Within r2SCAN, Ge5 Si5 Sn4 [No. 160] (+2% biaxial strain in the (0001) plane, other dimensions held) is found to have an E(ε) − E(0) of 9.550 meV atom⁻¹ and an average in-plane stress (tensile positive) of 3.046 GPa.

Within PET-OMat-S (machine-learned potential), pyrochlore scandium disilicate (+4.5% shear strain between [001] and [110]) is found to have an E(ε) − E(0) of 7.417 meV atom⁻¹ and a shear stress τ of 5.628 GPa.

titanium [No. 166] (-1.6% uniaxial strain along [1-100]) was studied in PET-OMAD-S (machine-learned potential), where its E(ε) − E(0) equals 0.589 meV atom⁻¹ and its stress along the uniaxial loading direction (positive for tension) equals -0.454 GPa.

Within Stillinger-Weber (force field), Zn3STe2 [C222] (-0.75% biaxial strain in the (001) plane) (remark: doubtful: it relaxed to a cell whose proportions differ from the given one's by over 8%) is found to have an E(ε) − E(0) of 0.776 meV atom⁻¹ and an average in-plane stress (tensile positive) of -0.692 GPa.